Calculated properties

formula; space group; functional; film k at 248 nm; real part of the film's complex refractive index at 248 nm
NaRu2V3O12; P-1; r2SCAN+U with the gap of HSE06, with independent particles; 1.07; 2.21
tetragonal RhAuBi4; P4/mmm; r2SCAN+rVV10, with independent particles; 2.38; 1.49
rhombohedral Sr3CaIrO6; R-3c; r2SCAN with the gap of HSE06, with independent particles; 0.29; 2.11
tetragonal PrNi2Sn2; I4/mmm; r2SCAN+rVV10, with independent particles; 2.58; 2.26
hcp osmium; -; r2SCAN, with independent particles; 4.05; 2.18
orthorhombic Ca2Rh3Bi5; Ibam; r2SCAN, with independent particles; 2.34; 1.84
hexagonal ordered Hf0.75Zr0.25N; P63/mmc; r2SCAN, with independent particles; 0.88; 2.46
monoclinic CuMgO2; C2/m; r2SCAN with the gap of HSE06, with independent particles; 0.41; 2.13
Al2Ti7O15; C2/m; r2SCAN, with independent particles; 1.08; 2.54
orthorhombic Ba2PdSi3; Fmmm; r2SCAN, with independent particles; 1.77; 1.80
Hf6ON2; P-31m; r2SCAN, with independent particles; 1.83; 2.22
monoclinic La2NiTiO6; P21/c; r2SCAN+U with the gap of HSE06, with independent particles; 0.34; 2.82
monoclinic Ba3PdIn2; C2/c; r2SCAN, with independent particles; 1.79; 1.14
cubic manganese metal; Im-3m; r2SCAN, with independent particles; 2.91; 1.91
olivine Mn2GeS4; -; r2SCAN with the gap of HSE06, with independent particles; 0.98; 2.90
orthorhombic NiIrO4; Cmmm; r2SCAN+U, with independent particles; 0.81; 1.91